Computed values

We ran PBEsol+D3 on the (110) surface of Cs2NaInCl6 [Fm-3m] (11.1 Å film) and found that its IP is 6.7 eV. When a neutral magnesium vacancy (VMg) in a sheet of magnesium iodide (MgI2) (calculated in a cell of 36 atoms) is calculated with HSE06, the IP is 6.8 eV. When a sheet of MoTeSe [C2/m, monoclinic] (2 layers thick) is calculated with r2SCAN+D3(BJ), the IP is 5.1 eV. When a (101) slab of tetragonal copper(I) tetraiodomercurate(II) (10.8 Å thick film) is calculated with r2SCAN, the IP is 5.4 eV.